Computed values

[PBEsol] rhombohedral Al2PAs(11-20) surface (space group R3m, no. 160), 7.9 Å thick film: ionisation energy = 5.55 eV
[HSE06@PBE] rhombohedral YAlO3 (yttrium orthoaluminate) (space group R-3c, no. 167), (11-20)-oriented surface, 10.5 Å thick film: ionisation energy = 7.83 eV
[HSE06] Bi2AsSb3Se4Te5, two-dimensional crystal (remark: doubtful): ionisation energy = 5.21 eV
[LDA] monoclinic Hf3Zr2S9Se (space group Cm, no. 8), two-dimensional crystal, layer count 2 (remark: doubtful): ionisation energy = 6.27 eV
[WC] TlI (thallium iodide), film, in (110) orientation,, roughly 15 Å in thickness, outermost Tl sites occupied by K: ionisation energy = 4.88 eV
[PBE] rhombohedral InGa2AlAs4(11-20) surface (space group R3m, no. 160), 8.3 Å thick film: ionisation energy = 5.05 eV
[PBEsol] monoclinic Ga2AlP2As(010) surface (space group Cm, no. 8), 3.9 Å thick film: ionisation energy = 5.60 eV
[PBE+D3] trigonal MgCdZnTe3(11-20) surface (space group P3m1, no. 156), 4.5 Å thick film: ionisation energy = 5.59 eV
[SCAN] CsNaCl2 (space group R-3m), (11-20) surface, 6.7 Å film: ionisation energy = 5.77 eV
[PBE+D3(BJ)] GeSi2C2Sn (space group P3m1), (11-20) surface, 7.1 Å film: ionisation energy = 4.33 eV
[PBE+D3(BJ)] trigonal CaCd2Sb2(10-11) surface (space group P-3m1, no. 164), 14.2 Å thick film: ionisation energy = 4.30 eV
[r²SCAN+D3(BJ)] orthorhombic AgNO2 (silver nitrite) (space group Imm2, no. 44), two-dimensional crystal, layer count 3: ionisation energy = 6.55 eV
[LDA] monoclinic Sc3AlN4(010) surface (space group C2/m, no. 12), 4.6 Å thick film: ionisation energy = 3.89 eV
[PBE] trigonal GaAlN2(11-20) surface (space group P3m1, no. 156), 9.4 Å thick film: ionisation energy = 5.82 eV
[r2SCAN] Pt3Se2S4, two-dimensional crystal: ionisation energy = 6.37 eV
[HSE06] tetragonal ScInN2(110) surface (space group P4/mmm, no. 123), 11.5 Å thick film (remark: doubtful: the step to a band edge, which was taken from another method's bands, may not hold here): ionisation energy = 4.33 eV
[r²SCAN+rVV10] monoclinic In3AlP4(010) surface (space group Cm, no. 8), 4.1 Å thick film: ionisation energy = 5.81 eV
[PBEsol] orthorhombic SrSnS3(010) surface (space group Pnma, no. 62), 7.7 Å thick film: ionisation energy = 5.49 eV
[PBE] Al5NP4 (space group Imm2), (100) surface, 7.5 Å film: ionisation energy = 5.65 eV
[PBE+D3] orthorhombic In2GaPAs2(010) surface (space group Imm2, no. 44), 4.2 Å thick film: ionisation energy = 4.85 eV
[HSE06@PBE] monoclinic As2SSe2 (space group Cm, no. 8), two-dimensional crystal, number of layers: 1 (remark: doubtful): ionisation energy = 5.56 eV
[LAK] rhombohedral GeBiSbTe4 (space group R3m, no. 160), two-dimensional crystal, number of layers: 1 (remark: doubtful): ionisation energy = 5.16 eV
[PBEsol] diamond cubic Si (space group Fd-3m), (111) surface, 15.8 Å film, hydrogen-capped: ionisation energy = 4.71 eV
[HSE06@PBE] stishovite (SiO2) (space group P42/mnm), (110) surface, 15.0 Å film: ionisation energy = 9.29 eV [lab value: SiO2 (amorphous): ionisation energy = 9.4 eV]
[r2SCAN] Mo3Se2STe3, two-dimensional crystal (remark: doubtful): ionisation energy = 4.84 eV
[LDA] cubic diamond (carbon), (111)-oriented surface, 16.4-Å-thick slab passivated with hydrogen: ionisation energy = 3.70 eV
[LAK] trigonal Al2AsBi(11-20) surface (space group P3m1, no. 156), 8.6 Å thick film: ionisation energy = 4.80 eV
[HSE06] rhombohedral Ca2SeTe(11-20) surface (space group R-3m, no. 166), 6.5 Å thick film: ionisation energy = 4.49 eV
[PBEsol] SrF2 (strontium fluoride), film, in (111) orientation,, roughly 10 Å in thickness, outermost F sites occupied by Cl: ionisation energy = 8.60 eV
[LDA] rhombohedral TlVC2(11-20) surface (space group R3m, no. 160), 7.0 Å thick film: ionisation energy = 4.16 eV
[r2SCAN] Cr2SOBr2, two-dimensional crystal (remark: doubtful): ionisation energy = 6.35 eV
[LDA] monoclinic Be2CdZnTe3Se(010) surface (space group Cm, no. 8), 4.1 Å thick film: ionisation energy = 5.77 eV